Simulation summary

* W2IrRu (P4/mmm): PBEsol (remark: without LO-TO splitting) top optical phonon 221 cm⁻¹
* MgCoO2 (P4/mmm): rigid-ion Morse (force field) (remark: not the ground state) volume 9.5 Å³ per atom
* H2Pb2Se2BrCl (Cm): SCAN (remark: doubtful: it includes the strain energy of another functional's geometry) energy of formation -0.58 eV per atom
* Tl2MgSiTe4 (I-42m): r²SCAN computed band gap 1.00 eV